Computed values

vdW-DF2 run on CaV₄O₁₀ [Pmm2], spin-restricted (remark: doubtful: it includes the strain energy of another functional's geometry) finished: energy relative to the ferromagnetically initialized configuration = 72.27 meV per V atom
LDA run on V2Pt2Se7Te [P3m1], no spin (remark: doubtful: it includes the strain energy of another functional's geometry) finished: energy relative to the ferromagnetically initialized configuration = 35.57 meV per V atom
HSE06 run on Sr₂VNbO₆ [C2/m], spins antiparallel between neighbouring (001) planes (remark: doubtful: it includes the strain energy of another functional's geometry) finished: energy relative to the ferromagnetically initialized configuration = -138.9 meV per V atom
r²SCAN+D3(BJ) run on HfVSe₃Te [Pm], spin-restricted (remark: doubtful: it includes the strain energy of another functional's geometry) finished: energy relative to the ferromagnetically initialized configuration = 408.2 meV per V atom
TM run on AlVNb₂O₈ [Cm], spins antiparallel between neighbouring (110) planes (remark: doubtful: it includes the strain energy of another functional's geometry) finished: energy relative to the ferromagnetically initialized configuration = -22.16 meV per V atom
HSE06+D3(BJ) run on VPt₃Se₄Te₄ [P3m1], spins antiparallel between neighbouring (0001) planes (remark: doubtful: it includes the strain energy of another functional's geometry) finished: energy relative to the ferromagnetically initialized configuration = -5.76 meV per V atom
r2SCAN run on In2VF6 [C2/m], spins alternating (010) planes (remark: doubtful: it includes the strain energy of another functional's geometry) finished: energy relative to the ferromagnetically initialized configuration = -16.65 meV per V atom
optB86b-vdW run on NbVS₂Se₂ [P3̄m1], spin-restricted (remark: doubtful: it includes the strain energy of another functional's geometry) finished: energy relative to the ferromagnetically initialized configuration = 5.36 meV per V atom